Computed values

orthorhombic Co2NiPtGe2Si2 (Pmm2, no. 25), 1 + 1 superlattice
functional: SCAN
V/N: 12.6 Å³/atom

HfSeTe, ultrathin sheet, two layers, turned 180°, Te over Hf
functional: vdW-DF2
interlayer binding energy Eb of the two sheets: 0.222 J/m2

SnTe2, sheet, two layers, turned 180°, Te over Te
functional: r²SCAN+D3(BJ)
work function φ: 5.17 eV

tetragonal WCo2Al (P4/mmm, no. 123)
functional: PW91
remark: doubtful: it includes the strain energy of another functional's geometry
formation enthalpy: -0.12 eV atom⁻¹